Simulation summary

hydroxylated α-Al2O3(0001), with 15.3 bridging OH per nm², C atom (in a molecule with no bond to the surface; bonded to O and Co; one of 6 alike) of intact adsorbed dicobalt hexacarbonyl tert-butylacetylene, coverage 0.73 per nm² by r2SCAN on r2SCAN+rVV10 geometries (remark: less sure, as electrons probably drifted into a level that the hole pulls down) -> Bader charge of C (with the core hole, counting its charge) 0.44 e, adsorbate's gain of Bader electrons with the core hole (which overstates the charge transfer) 0.08
amorphous indium gallium zinc oxide with an atomic ratio of In:Ga:Zn = 5:1:3, Zn atom (bonded to 5 O; to 4 O without the defect; 3.66 Å from the defect) at an O vacancy with one H 3.7 Å away (charge +1; as H on metal; the missing O was bonded to 3 In and 1 Zn; the metals nearest to the vacant site are Zn at 1.6 Å, In at 2.1 Å, In at 2.6 Å, Zn at 3.0 Å and In at 3.0 Å) by r2SCAN meta-GGA (remark: such values missed their lab check; a learned potential made the glass) -> quadrupole coupling C_Q of ⁶⁷Zn 34.9 MHz, field-gradient asymmetry η 0.47
diamond-cubic Ge, titanium interstitial (Ti_{i}), at the measured lattice, charge +1, spin 3/2, about Td symmetry, nucleus: Ge with 4 Ge at 2.45 Å, 8.49 Å from the atom with the most spin, mean of 12 alike by DD-PBE0 on HSE06 geometries -> net spin on the atom (in its Voronoi cell) 0.002 electrons
interstitial Ag near the interface of amorphous Al2O3 on amorphous InGaZn4O7, 0.1 Å into the amorphous InGaZn4O7 from interface 1, bonded to 4 O at charge +3, bonded to 4 O + 1 Zn at charge +1, Fermi level at the VBM of amorphous InGaZn4O7, against fcc Ag by r2SCAN meta-GGA (remark: one site in one model; not converged with the cell's size; its depth differs with its charge; not checked against measurements) -> formation energy (charge +3) 0.35 eV, formation energy (charge +2) 0.17 eV
amorphous indium gallium zinc oxide with an atomic ratio of In:Ga:Zn = 3:2:1, O atom (bonded to 3 In; 3.47 Å from the defect) at interstitial H (charge -1; as a hydroxyl; nearest metals Ga at 2.3 Å, Ga at 2.5 Å, In at 2.6 Å, In at 3.1 Å and In at 3.2 Å) by HSE06 on r2SCAN geometries (remark: such values missed their lab check; a learned potential made the glass; metals trap two of the electrons, and in HSE06 such forms are almost never as stable as charge +1; includes a lasting rearrangement of the glass) -> quadrupole coupling C_Q of ¹⁷O 5.66 MHz
dissociative electron ionisation of an isolated Y(OAc)3 molecule into Y(OAc)2⁺, neutral OAc and 2 outgoing electrons by ωB97M-V//ωB97X-D3(BJ) (remark: not checked against measurements) -> thermochemical threshold energy at 0 K 11.37 eV
cubic ZnS (F-43m) with Br on 3.12% of the S sites (8.0×10²⁰ cm⁻³), periodic array of neutral dopants, at the undoped r2SCAN lattice, no spin-orbit coupling by HSE06 on r2SCAN geometries (remark: this method missed its lab check) -> rise of the absorption edge (undoped host with as many electrons in rigid bands) 1.133 eV, optical effective mass (undoped host with as many electrons in rigid bands) 0.428 m_e, unscreened plasma energy (undoped host with as many electrons in rigid bands) 1.60 eV
Ir thermal ALD on Ir(111) with CpIr(cod) as precursor and O3 as co-reactant, doses: 10 Pa for 2 s then 100 Pa for 10 s, with 5 s purges, cod: 1,5-cyclooctadiene by a mean-field microkinetic model on optB88-vdW//rev-vdW-DF2 (worse than guessing on published processes) (remark: this model missed its lab check; the model has no sink for the precursor's carbon, so any that stays limits growth; no sign that the precursor is stable; saturation is unsure, as dense layers rebuild the surface; near this end, the outcome rests on a by-product's vapour pressure, which is very unsure) -> highest temperature of the ALD window (scanned from 50 to 400 °C) 325 °C
bare Pt(111), C atom (in C5O5W; bonded to O and W; C-O 1.13 Å, C-W 2.04 Å) of the adsorbed product of the step W(CO)6 → W(CO)5* + CO*, coverage 0.94 per nm² by RPBE ΔSCF on r2SCAN+rVV10 geometries (remark: its lab check passed, but had no case like this; the program warned about the relaxation's electronic state; the product may have lower forms; a charge-transfer final state, so the main line may lie higher) -> core-level C 1s binding energy (from the Fermi level, calibrated to one measured line) 285.77 eV
aqueous conversion of [Hf(C2H3O2)2(OH)4]²⁻ (distorted pentagonal bipyramidal, singlet, ligand bound by 3 carboxyl O) to [Hf(C2H3O2)2(OH)4]²⁻ (octahedral, singlet, ligand bound by 2 carboxyl O), ligand, in any protonation state: acetate by LC-ωPBE-D3(BJ)/SMD//B3LYP-D4 with no outer waters (remark: not checked against measurements) -> standard Gibbs energy change at 25 °C -6.2 kJ/mol
Si-substituted AlAs (F-43m, 3.12% Si occupancy on the As site, 6.8×10²⁰ cm⁻³), periodic dopants in the neutral charge state, lattice vectors of the r2SCAN-relaxed undoped host by r2SCAN meta-GGA (remark: not checked against measurements) -> change from spin-orbit coupling in the Fermi level's depth in the band (undoped host with as many holes in rigid bands) 0.077 eV
hexagonal La2O3 (space group P-3m1), hafnium-hafnium pair (HfLa–HfLa), charge +1, spin 1/2, about C1 symmetry, nucleus: La with 7 O at 2.40 to 2.85 Å, 5.08 Å from the atom with the most spin by HSE06 hybrid DFT (remark: this charge is never the stable one) -> net spin on the atom (in its Voronoi cell) 0.050 electrons, net p spin on the atom (in its PAW sphere) 0.002 electrons, net d spin on the atom (in its PAW sphere) 0.020 electrons, net f spin on the atom (in its PAW sphere) 0.007 electrons
wurtzite-phase Zn0.67Mg0.33O(0001) layer between two molybdenum (110) contacts held at the same potential, 8-cation-plane film, ordering with zigzag chains of the rarer cation, bcc Mo electrodes strained to the film lattice, single-domain polarization by HSE06 band edges on the r2SCAN+rVV10 line-up (remark: this method missed its lab check; the electrode is strained by up to 5.3%; an interface reacted; carriers spilled into the film in r2SCAN+rVV10, so barriers and fields reflect a pinned band edge, not the interface) -> electron barrier (interface that the polarization points away from) -0.25 eV, electron barrier (interface that the polarization points toward) 0.38 eV, hole barrier (interface that the polarization points away from) 3.70 eV, hole barrier (interface that the polarization points toward) 3.07 eV
monoclinic Ga2O3, nitrogen-gallium pair (N_{O}–Ga_{i}), charge +1, spin 1/2, on the O site with 3 Ga at a mean 1.87 Å, about Cs symmetry, nucleus: O with 3 Ga at 1.84 to 1.98 Å, 3.08 Å from the atom with the most spin, mean of 2 alike by PBEsol on HSE06 geometries (remark: this charge is never the stable one) -> isotropic ¹⁷O hyperfine coupling a -72.9 MHz, axial ¹⁷O hyperfine coupling b (A∥ = a + 2b) -9.85 MHz, quadrupole coupling eQVzz/h of ¹⁷O 5.74 MHz, net spin on the atom (in its Voronoi cell) 0.070 electrons
trigonal O2Si (space group P3_121), (01-11) slab, α-quartz structure, 16.7 Å slab, relaxed in the 1×1 cell, cut between atomic planes 0.94 Å apart, with O outermost on both sides, for the Si atom 0.92 Å below the outermost atom by r2SCAN meta-GGA (remark: the slab may have begun to change phase, so it may depend on the thickness; the clean faces are a reconstruction, which may need heat to form; may depend on the slab's thickness; the indices depend on the axes' setting, which may be turned 180° about c from the usual one) -> outward displacement from the bulk site -0.52 Å, lateral displacement from the bulk site 0.40 Å, Bader charge 3.23 e, shortest Si-O distance 1.612 Å
Ru2Al3 (space group I4/mmm), interstitial C, most stable site, C next to 2 Al and 4 Ru by r2SCAN meta-GGA (remark: rough, from a coarse k-mesh) -> relaxation volume 8.0 Å³
Ni(tmeda)Cl2 plus NH3 thermal ALD route to Ni on Ni(111), precursor dosed first, doses: 10 Pa for 2 s then 100 Pa for 10 s, with 5 s purges, tmeda: tetramethylethylenediamine by a mean-field microkinetic model on r2SCAN+rVV10//rev-vdW-DF2 (worse than guessing on published processes) (remark: this model missed its lab check; depends on steps whose barriers are unknown; the model has no sink for the precursor's carbon, so any that stays limits growth; the precursor may be bound too weakly, as this method favours another spin; saturation is unsure, as dense layers rebuild the surface) -> lowest temperature of the ALD window (scanned from 50 to 400 °C) 400 °C
hydrogen transfer from cyclo[CH2CH2CH2CH2CH2]* to the mixed Si–Ti-terminated C54-TiSi2(131) surface (axes a < b < c), giving cyclo[CH2CH2CH2CH2CH]* + H* by harmonic transition-state theory on rev-vdW-DF2 (remark: this method missed its lab check on barriers) -> log10 of the forward rate constant in s⁻¹ (200 °C) 6.0, log10 of the forward rate constant in s⁻¹ (300 °C) 7.1, log10 of the forward rate constant in s⁻¹ (400 °C) 7.8, log10 of the backward rate constant in s⁻¹ (300 °C, per site at unit coverages) 8.4, log10 of the reaction probability per collision from the gas (300 °C) -3.2
the gas-phase dissociation CoCp(chd) → CoCp + chd, chd: 1,3-cyclohexadiene by ωB97M-V//ωB97X-D3(BJ) (remark: not checked against measurements) -> bond dissociation energy at 0 K 2.20 eV
wurtzite AlN, hafnium-titanium pair (HfAl–TiAl), charge +1, spin 1/2, about Cs symmetry, nucleus: Al with 4 N at 1.87 to 1.91 Å, 2.96 Å from the atom with the most spin, mean of 2 alike by r2SCAN on HSE06 geometries (remark: the isotropic part lacks core polarization) -> isotropic ²⁷Al hyperfine coupling a 3.92 MHz, axial ²⁷Al hyperfine coupling b (A∥ = a + 2b) 0.58 MHz
bare rutile GeO2(110), etch step CF4(g) → CF3 (on 1 O) + F (on 1 Ge) (CF4 breaking its C-F bond), 1.07 nm² cell by transition-state theory on rev-vdW-DF2//r2SCAN+rVV10 (remark: not checked against measurements; sensitive to the slab's thickness) -> log10 of the rate of crossing the barrier in s⁻¹ (from the gas at 1 Torr, per free site, 25 °C) -25.6, log10 of the rate of crossing the barrier in s⁻¹ (from the gas at 1 Torr, per free site, 250 °C) -13.8, log10 of the rate of crossing the barrier in s⁻¹ (from the gas at 1 Torr, per free site, 600 °C) -7.3, log10 of the rate constant of crossing the barrier in s⁻¹ (from the adsorbed state, 25 °C) -19.6, log10 of the rate constant of crossing the barrier in s⁻¹ (from the adsorbed state, 250 °C) -6.0, log10 of the rate constant of crossing the barrier in s⁻¹ (from the adsorbed state, 600 °C) 1.2
otherwise H-covered diamond(110), reaction Cl* → Cl(g) (desorption of a radical) at a surface C atom, a neighbouring C bears H, 1.07 nm² cell by rev-vdW-DF2//r2SCAN+rVV10 (remark: not checked against measurements) -> desorption energy 3.27 eV
TaSi2 thermal ALD with alternating Ta(CH3)3Cl2 and Si3H8 pulses, Ta(CH3)3Cl2 first, on Si-terminated TaSi2(10-12), doses: 10 Pa for 2 s then 100 Pa for 10 s, with 5 s purges by a mean-field microkinetic model on r2SCAN+rVV10//rev-vdW-DF2 (worse than guessing on published processes) (remark: this model missed its lab check; the model has no sink for the precursor's carbon, so any that stays limits growth; saturation is unsure, as dense layers rebuild the surface; no growth of TaSi2, with solid SiC favoured; that may be false, as this functional puts deposition too far uphill) -> net Si growth per cycle (300 °C) 0.00 atoms/nm², net Ta growth per cycle (300 °C) 0.00 atoms/nm², net Si growth per cycle (400 °C) 0.00 atoms/nm², net Ta growth per cycle (400 °C) 0.00 atoms/nm²
HfZrO4 (space group Cmmm), La on Zr's site by DD-RSH-CAM (remark: less sure for a partly filled d or f shell; this method missed its lab check) -> transition level above valence band (+1/-1) 1.36 eV, transition level below conduction band (+1/-1) 5.16 eV
monoclinic HfO2, lanthanum-sulfur pair (LaHf–SO), O site (3 × Hf, 2.04–2.14 Å), q = +1 by r2SCAN meta-GGA (remark: such values missed their lab check) -> initial-state O 1s binding-energy shift from the perfect crystal (one atom 2.4 Å from the defect's centre, the lower in value of 2 sorts there) 0.05 eV, initial-state O 1s binding-energy shift from the perfect crystal (one atom 2.4 Å from the defect's centre, the higher in value of 2 sorts there) 0.13 eV, initial-state O 1s binding-energy shift from the perfect crystal (one atom 2.6 Å from the defect's centre) 0.09 eV, initial-state O 1s binding-energy shift from the perfect crystal (one atom 2.8 Å from the defect's centre) 0.28 eV, initial-state O 1s binding-energy shift from the perfect crystal (one atom 2.9 Å from the defect's centre, the lower in value of 2 sorts there) -0.16 eV, initial-state O 1s binding-energy shift from the perfect crystal (one atom 2.9 Å from the defect's centre, the higher in value of 2 sorts there) 2.62 eV
intermediate in aqueous H3PO4 cleavage of the Si-N bond of Si(OH)3-NHSiH3, a Si3N4 cluster model, 4 further explicit waters, etchant at 1 mol/L, associative path; at this point: adduct by ωB97M-V/SMD//B3LYP-D4 -> Si-N Wiberg bond order (bond to the leaving group) 0.41, intrinsic atomic orbital charge on the central Si 1.86 e, intrinsic atomic orbital charge on the leaving N -0.93 e
adsorbate-free (100) surface of Si0.5Ge0.5 with p(2×2)-ordered tilted dimers, surface Ge atom (bonded to 2 Ge, and to O of the adsorbate; 0.1 Å above the adsorbate-free surface's top heavy atom) beside reacted H2O2 (split into OH (on Ge and Si) and OH (on Si)), θ = 0.82 nm⁻² by r2SCAN on r2SCAN+rVV10 geometries (remark: one random arrangement of the alloy; other products may be lower) -> Bader charge of Ge (ground state) 0.44 e, Bader charge of Ge (with the core hole, counting its charge) 0.33 e
a regular Si-N bond near the interface of nitrided SiO2 on the polar faces of 4H-SiC, 1.6 Å into the amorphous SiO2 from interface 1, the Si face, (0001), of 4H-SiC against nitrided SiO2, total charge 0, reaction: Si-N + HF → Si-F + H-N by RPBE (remark: one path at one site in one model; may include a change elsewhere in the stack; not checked against measurements) -> energy of the initial state relative to the neutral site alone and HF in the gas 0.08 eV, energy of the transition state relative to the neutral site alone and HF in the gas 1.43 eV, energy of the final state relative to the neutral site alone and HF in the gas 0.27 eV
β-Si3N4(0001) with 6.0 NH2/nm² and 6.0 NH/nm², band of the bend of NH bonded to two Si (mixed with the antisymmetric Si-N stretch of NH bonded to two Si; the 2nd highest in wavenumber of 3 such; one mode per cell) at the reacting site after the step N-H* + HfI4 → N-HfI3* + HI, supercell cross-section 1.5 nm² by DFT (PBEsol) (remark: such values missed their lab check in r2SCAN+rVV10; the product may have lower forms) -> harmonic wavenumber 1115 cm-1
elementary reaction MoBr4(ads) + SiH3(ads) → MoBr3(ads) + SiH3Br(ads) on Si-terminated hex-MoSi2(10-11) by optB88-vdW//rev-vdW-DF2 (remark: this method puts whole depositions too far uphill; the surface itself rearranges) -> reaction energy (each species adsorbed separately) 0.35 eV
cubic AlAs4In3 (space group P-43m), palladium on the indium site (PdIn), ordered alloy by DD-RSH-CAM -> distance from the Pd atom to its nearest neighbour, As (charge +1) 2.44 Å, displacement of the Pd atom from the lattice site (charge +1) 0.09 Å, distance from the Pd atom to its nearest neighbour, As (charge 0) 2.42 Å, displacement of the Pd atom from the lattice site (charge 0) 0.28 Å, distance from the Pd atom to its nearest neighbour, As (charge -1) 2.46 Å, displacement of the Pd atom from the lattice site (charge -1) 0.02 Å
wurtzite GaN, indium-nitrogen pair (In_{Ga}–N_{i}), M_tot = 1 μ_B at q = +2, M_tot = 2 μ_B at q = +1 by DD-r2SCAN (remark: the pair isn't bound at some charges; such values missed their lab check) -> relaxation energy (charge +2, from the geometry of charge +1) 0.80 eV, Huang Rhys factor (charge +2, from the geometry of charge +1) 22, effective phonon energy (charge +2, along the +2/+1 configuration coordinate) 33 meV, relaxation energy (charge +1, from the geometry of charge +2) 1.04 eV, Huang Rhys factor (charge +1, from the geometry of charge +2) 24, effective phonon energy (charge +1, along the +2/+1 configuration coordinate) 39 meV